DFT results

With r2SCAN meta-GGA, we obtain for double perovskite Ba2InO6Sb a mean atoms-in-molecules (AIM) basin volume for Ba of 21.9 Å3, a mean atoms-in-molecules (AIM) basin volume for In of 10.9 Å3, a mean atoms-in-molecules (AIM) basin volume for Sb of 8.7 Å3 and a mean atoms-in-molecules (AIM) basin volume for O of 13.2 Å3. With r²SCAN+U+rVV10, we obtain for CsSmMnBr6 in P312 an electron DOS mass mde of 0.77 m_0, an electron effective density of states (Nc) at room temperature of 1.7e+19 cm⁻³, an energy separation to the next conduction band of the same spin of 0.49 eV, an energy of the opposite-spin conduction band minimum above the CBM of 0.12 eV, a valence-band hole effective mass of 7.6 m_0 and a m*_DOS,h of 6.1 m_0.